First-principles data

Compound	System	Theory	Remark	Result
Si vacancy with N in place of C beside it near the interface of nitrided SiO2 on the polar faces of 4H-SiC	interface 1, nitrided SiO$_2$ against the Si face ((0001)) of 4H-SiC, 3.2 Å into the 4H-SiC	HSE06	one site in one model	net spin moment, q = -3 0.00 μB
Al on Ga's site with added H near the interface of amorphous Al2O3 on β-Ga2O3(-201)	2.3 Å into the β-Ga2O3 from interface 1	HSE06	one site in one model; its depth differs with its charge	net spin moment, q = +1 0.00 μB